First-principles data

| compound | space group | case | theory | remark | surface formation energy [J m-2] |
|---|---|---|---|---|---|
| RhSi2 (331) surface | Fm-3m, cubic | - | DFT-r2SCAN | perhaps lowered by a distortion | 1.21 |
| NaBC | P63/mmc | (0001) surface | DFT-r2SCAN | - | 0.86 |
| YTlTe4 (001) surface | I4/mcm, tetragonal | - | r²SCAN+rVV10 | may be polar | 0.44 |
| B4C (boron carbide) | Cm, monoclinic | (021) slab | DFT-r2SCAN | may be polar | 3.40 |
| rutile-type osmium dioxide (110) surface | - | - | DFT-r2SCAN | - | 1.73 |
| AlRe3O12 | R3 | (10-11) surface | DFT-r2SCAN | may be polar | 0.32 |
| TiNb2C3 | I41/amd | (001) surface | DFT-r2SCAN | - | 1.56 |
| Zn3BaGeN4 (111) surface | Cm, monoclinic | - | DFT-r2SCAN | - | 1.04 |
| SiSF8 (111) surface | P-4, tetragonal | - | r²SCAN+rVV10 | - | 0.08 |
| TiNb | Cmmm | (110) surface | DFT-r2SCAN | - | 2.26 |
| YLiCsTe3 (100) surface | Cmcm, orthorhombic | - | r²SCAN+rVV10 | - | 0.23 |
| PtNi2Fe (001) surface | Cmcm, orthorhombic | - | DFT-r2SCAN | - | 1.99 |
| NiCoSi4 (112) surface | I41/amd, tetragonal | nonmagnetic calculation | DFT-r2SCAN | - | 1.51 |
| TmGeO (10-13) surface | P-3m1, trigonal | - | DFT-r2SCAN | - | 1.16 |
| ordered Sn0.5Ge0.5 (10-11) surface | P63mc, hexagonal | - | DFT-r2SCAN | - | 0.90 |
| GaIn4Ru20Sc15 (110) surface | I4/m, tetragonal | - | DFT-r2SCAN | - | 1.92 |